{"formula": "W2N3Br3", "sg": "Pm", "xc": "r2SCAN+rVV10", "mean distance from the Br site to its first shell of neighbours [Å]": 3.099}
{"formula": "C₁₀Br₈", "sg": "P2₁/c", "xc": "HSE06+D3", "mean distance from the Br site to its first shell of neighbours [Å]": 1.874}
{"formula": "C7H5BrO2", "sg": "P21", "xc": "HSE06+D3", "mean distance from the Br site to its first shell of neighbours [Å]": 1.901}